DFT results

Task: estimate the PBEsol result for AsCd$_2$Na$_2$P (space group #115).
Answer: bulk modulus B$_0$ 48 GPa

Task: estimate the PET-OMat-S (machine-learned potential) result for MgHfZrZn (space group P4mm).
Answer: bulk modulus B$_0$ 69 GPa

Q: What does PBEsol give for Al$_5$Co$_6$Ta (space group #65)?
A: The bulk modulus B$_0$ is 198 GPa.

Q: What does PBEsol give for AlAu$_2$BaGa (space group #119)?
A: The bulk modulus B$_0$ is 69 GPa.